Simulation summary

We ran HISS on S on O's site next to Zr on Si's site in α-quartz SiO2 (P3221) (net spin 1 μB at charge -1 and 0 μB at charge -2) (remark: it has rearranged away from the named sites; a lower electronic state was found; one vibration describes it poorly; such values missed their lab check) and found that its Huang–Rhys factor in charge state -1, starting from the geometry of charge state -2 is 110, its ħΩ (charge -1, -1/-2 configuration coordinate) is 20 meV, its Huang–Rhys factor in charge state -2, starting from the geometry of charge state -1 is 80, its ħΩ (charge -2, -1/-2 configuration coordinate) is 27 meV and its full width at half maximum of the emission band at 0 K for hole capture at charge -2 is 0.61 eV.